DFT results

| compound | case | theory | remark | result |
|---|---|---|---|---|
| an O vacancy with added NH near the interface of Si4O5N2 on Si(001) | 0.3 Å into the amorphous Si4O5N2 from interface 1 | DFT-HSE06 | one site in one model; one charge is only metastable; the passivant doesn't stay bonded at the defect; this method missed its lab check | transition level above valence band of Si (0/-1) 3.82 eV |
| SiO2/Si(001) interface (model 2) | Si dangling bond (backed by three Si, a centre of the Pb family) near the interface, 1.3 Å into the Si from interface 2 | TASK | one site in one model; the same calculation in HSE06 failed its lab check | transition level above valence band of Si (0/-1) 0.54 eV |
| a Si vacancy near the interface of Si3N4 on Si(001) | 3.8 Å into the Si from interface 1 | DFT-HSE06 | one site in one model; the defect moves or rebonds away from this site; includes a wider rearrangement of the stack; this method missed its lab check | transition level above valence band of Si (+2/0) 0.15 eV |
| interstitial oxygen near the interfaces of a HfO2/SiO2 bilayer dielectric on Si(001) | 0.6 Å into the Si from interface 1, the upper (001) face of Si against SiO2, bonded to 2 Si at charge 0, bonded to 2 Si at charge -2 | DFT-HSE06 | one site in one model; a metastable level; this method missed its lab check | transition level above valence band of Si (-1/-2) 0.77 eV; transition level below conduction band of Si (-1/-2) 0.36 eV; transition level above valence band of amorphous SiO2 (-1/-2) 4.72 eV; transition level below conduction band of amorphous SiO2 (-1/-2) 2.75 eV; transition level above valence band of amorphous HfO2 (-1/-2) 3.97 eV; transition level below conduction band of amorphous HfO2 (-1/-2) 1.59 eV |